Computed values

[HSE06] Sc₂S (space group P-3m1): volume = 21 Å³/atom
[r2SCAN] In2Ga3P5 (space group I-4m2): lowest optical phonon at the zone centre (negative if imaginary) = 60.36 cm⁻¹, mean lattice thermal conductivity at 300 K = 46.28 W/(m K), lattice thermal conductivity across the c axis at 300 K = 53.11 W/(m K), mean lattice thermal conductivity at 300 K with a single isotope of each element = 47.94 W/(m K)
[PBEsol] InGa₄AsBi₄ (space group R3m): volume = 31 Å³/atom
[r2SCAN] HfCoNiSi₃ (space group R3m), (0001) biaxial strain, ε_∥ = +1%, ε_⊥ = 0: calculated band gap = 0.0 eV
[AM05] K2YbCl4 (space group I4/mmm) (remark: 4f levels left out): calculated smallest direct gap = 4.967 eV
[PET-OMat-S (machine-learned potential)] BaNi₃ (space group R-3m), +2% strain along the [0001] axis, no transverse cell relaxation (remark: without LO-TO splitting): top optical phonon = 254 cm-1
[PET-MAD-S 1.6 (machine-learned potential)] MgZrIrAl (space group F-43m), lattice fixed to that of MgZrIrIn: lowest optical phonon at the zone centre (negative if imaginary) = 101.2 cm⁻¹
[DD-PBE0+SOC] Li₄Ag₃AuS₄ (space group C2/m): calculated band gap = 2.7 eV
[WC] Li2HgPbO4 (space group I-42m) (remark: doubtful: it includes the strain energy of another functional's geometry): energy of formation = -1.1 eV/atom
[optB88-vdW] WP (tungsten phosphide) (space group P-6m2): density of states within about 0.2 eV of the Fermi level = 0.409 states/eV per atom, mean Fermi velocity = 6.406 10⁵ m/s, energy relative to the Pnma structure = -25.60 meV/atom
[PBEsol] In3NbS4 (space group I-43m): hole mass (harmonic mean over directions) = 1.162 m_e, elastic constant C11 = 56.08 GPa, elastic constant C12 = 11.61 GPa, elastic constant C44 = -1.45 GPa
[PBEsol] NaCaAt₃ (space group P6₃/mmc), pressure: 1 GPa (remark: doubtful: two programs disagree under PBEsol): birefringence (extraordinary less ordinary index) = -0.069
[PBEsol] Fe₃MnB₂ (space group Fmm2): density of states within about 0.4 eV of the Fermi level = 0.988 states/eV per atom, spin polarisation near the Fermi level = 11.93 %, largest spin moment on one atom = 1.630 μB
[r2SCAN] In4P3Sb (space group Pmm2), on the lattice of In4As3Sb: lowest optical phonon at the zone centre (negative if imaginary) = 50.88 cm⁻¹
[r2SCAN] L12 CrPt₃ (space group Pm-3m), biaxially strained by +0.75% in the (001) plane (remark: without LO-TO splitting): top optical phonon = 209 cm-1
[HSE06] CuIn2 (space group I4/mcm), on the lattice of AuIn2: calculated band gap = 0.0 eV